Q: What does LAK on r2SCAN geometries give for an O atom (bonded to 3 In and 1 Ga; 3.92 Å from the defect) at interstitial H (charge +1; as a hydroxyl; nearest metals Zn at 2.3 Å, Ga at 2.5 Å, Zn at 2.6 Å, Ga at 2.7 Å and Zn at 3.4 Å) in amorphous InGaZnO4 (remark: such values missed their lab check; a learned potential made the glass)?
A: The quadrupole coupling C_Q of ¹⁷O is 3.29 MHz.